DFT results

F on O's site in V4Re2Si4O25 [P-1] was studied in the study of a defect in HSE06 (with r2SCAN+rVV10's lattice and size correction), where its dopant donor level below the conduction-band bottom, by HSE06 equals 2.29 eV, its defect's acceptor level by HSE06, above the valence-band top equals 4.93 eV and its defect's deepest level by HSE06, from the nearer band edge equals 2.29 eV.

F on O's site in Cs2W2O7 [P21/c] was studied in the study of a defect in HSE06 (with r2SCAN's lattice and size correction), where its dopant donor level below the conduction-band bottom, by HSE06 equals 0.81 eV and its defect's deepest level by HSE06, from the nearer band edge equals 0.81 eV.